Computed values

the (001) PdAgF5 surface (space group Immm) (F termination above AgPdF3) was studied in r²SCAN, where its surface energy per unit area equals 0.4 J/m².
the (112) Pd3Se surface (space group Cmcm) (Pd termination above Se) was studied in r²SCAN, where its surface energy per unit area equals 0.8 J/m².
Within r²SCAN, the (100) Ga2Ir2Ba2B surface (space group C2/m) (Ga termination above Ir) is found to have a surface energy per unit area of 1.0 J/m².
Within r²SCAN, the (10-11) NiAs-type PbPt surface (half a plane of Pt termination above Pb) is found to have a surface energy per unit area of 0.9 J/m².
the (001) VTaO4 surface (space group P2/c) (2 O termination above TaV) was studied in r²SCAN+U, where its surface energy per unit area equals 1.6 J/m².
Within r²SCAN, the (100) IrBiBa2O6 surface (space group P-1) (half a plane of Bi termination above O) is found to have a surface energy per unit area of 0.6 J/m².
The (010) surface of Sc2Mo3Ge4 (space group Pnma) (ending in Ge over Sc) was studied in r²SCAN, where its surface energy per unit area equals 1.7 J/m².
Within r²SCAN+rVV10, the (010) Sc5Sb4Te surface (space group Immm) (Sc5Sb4Te termination above Sc5Sb4Te) is found to have a surface energy per unit area of 0.7 J/m².
Within r²SCAN+rVV10, the (100) SrSbAs surface (space group P21/m) (Sr termination above Sb) is found to have a surface energy per unit area of 0.8 J/m².
the (110) gadolinium orthovanadate surface (space group I41/amd) (2 O termination above GdV) was studied in r²SCAN, where its surface energy per unit area equals 0.9 J/m².
Within r²SCAN+rVV10, the (001) DyCs2Cl5 surface (space group Pnma) (Cs termination above Cl and 2 Cl) is found to have a surface energy per unit area of 0.2 J/m².
Within r²SCAN, the (0001) MoHf3C4 surface (space group R-3m) (half a plane of Mo termination above C) is found to have a surface energy per unit area of 3.1 J/m².
Within r²SCAN, the (101) surface of Cu4TiTe4 (space group I-42m) (ending in half a plane of Cu over Te) is found to have a surface energy per unit area of 0.5 J/m².
Within r²SCAN, the (301) InAg8 surface (space group I4/mmm) (InAg8 termination above InAg8) is found to have a surface energy per unit area of 0.9 J/m².
Within r²SCAN+rVV10, the (130) ZnDyCsSe3 surface (space group Cmcm) (Zn termination above Cs) is found to have a surface energy per unit area of 0.4 J/m².
Within r²SCAN+rVV10, the (010) Sm(IO3)3·2H2O surface (space group P-1) (half a plane of O termination above half a plane of H, O, 2 H, half a plane of O and IO) is found to have a surface energy per unit area of 0.5 J/m².
Within r²SCAN, the (0001) Mo2ScTlO8 surface (space group P-3m1) (half a plane of Tl termination above O) is found to have a surface energy per unit area of 0.2 J/m².
Within r²SCAN, the (010) surface of Cu2O (space group Cmcm) (ending in Cu over O) is found to have a surface energy per unit area of 0.3 J/m².
the (010) NiLa2BaO5 surface (space group Immm) (2 O termination above BaLa2NiO) was studied in r²SCAN+U, where its surface energy per unit area equals 0.7 J/m².
the (0001) TmTlS2 surface (space group R-3m) (half a plane of Tl termination above S) was studied in r²SCAN+rVV10, where its surface energy per unit area equals 0.3 J/m².
Within r²SCAN, the (11-20) AlFeLa3S7 surface (space group P63) (La termination above La) is found to have a surface energy per unit area of 0.8 J/m².
the (110) InHg2AgS4 surface (space group I-42m) (half a plane of Hg2S2 termination above AgInS2) was studied in r²SCAN+rVV10, where its surface energy per unit area equals 0.5 J/m².
the (001) LiSiB6 surface (space group Cmce) (LiB2 termination above B) was studied in r²SCAN, where its surface energy per unit area equals 3.0 J/m².
Within r²SCAN, the (001) CuZr4O2 surface (space group Cmcm) (half a plane of Zr termination above O) is found to have a surface energy per unit area of 1.6 J/m².